crystal	space group	system	functional	result	measured
NaGaI4	I-4	-	M06-SX	computed smallest direct gap 4.388 eV	-
AuAlSe2	I-42d	-	HSE06	computed smallest direct gap 1.160 eV	-
ordered YOBr0.5I0.5	P4mm, #99	applied [110]–[001] shear of +2.25%	HSE06+D3	computed smallest direct gap 4.835 eV; energy relative to the unstrained cell 0.282 meV/atom; shear stress 0.175 GPa	-
HgSe	Pnma, #62	(100) biaxial strain, ε = -0.75%	HSE06+D3(BJ)	computed smallest direct gap 0.803 eV; energy relative to the unstrained cell 0.669 meV/atom; mean in-plane stress, positive in tension -0.504 GPa	unstrained HgSe (F-43m): band gap = 0.0 eV (zero-gap material)